Calculated properties

PBE gives a (0 0 1)-oriented orthorhombic F3NaZn surface in No. 62 (10.8 Å thick) an ionization energy of 7.20 eV.
HSE03 predicts that a (11-20)-oriented trigonal CIn2S surface in No. 156 (5.7 Å thick) has an ionization energy of 4.98 eV.
HSE06@PBE gives a sheet of monoclinic GeSeSnTe in No. 6 (layer count 1) (remark: doubtful) an ionization energy of 4.87 eV.
PBEsol predicts that a (1 0 0)-oriented orthorhombic ordered Si0.5Ge0.5O2 surface in No. 65 (6.1 Å thick) has an ionization energy of 8.22 eV.
PBEsol gives the (11-20) surface of LiCl in P63mc (13.7 Å film) an ionization energy of 7.57 eV.
In the lab, CsCl (Pm-3m) shows an ionisation energy of 7.71 eV (photoelectric threshold). HSE06@PBE predicts that the (001) surface of rock-salt CsCl in Fm-3m (6.9 Å film) has an ionization energy of 6.76 eV.
r²SCAN+D3(BJ) predicts that a (11-20)-oriented trigonal AlGaNP surface in No. 156 (8.7 Å thick) has an ionization energy of 5.19 eV.
PBEsol+D3(BJ) predicts that a (11-20)-oriented trigonal ordered Ga0.5Al0.5N surface in No. 156 (4.8 Å thick) has an ionization energy of 5.52 eV.
PBEsol predicts that a (0 1 0)-oriented orthorhombic ordered In0.5Ga0.5N surface in No. 26 (17.5 Å thick) has an ionization energy of 5.17 eV.
r²SCAN+D3(BJ) gives a sheet of tolbachite (Cl2Cu) (layer count 1) an ionization energy of 7.09 eV.
HSEsol gives a sheet of H2CrO2 in Cmc21 (1 layer) (remark: not the ground state) an ionization energy of 3.77 eV.
PBE0@PBE gives the (11-20) surface of GaAl2Sb3 in P3m1 (8.8 Å film) an ionization energy of 5.43 eV.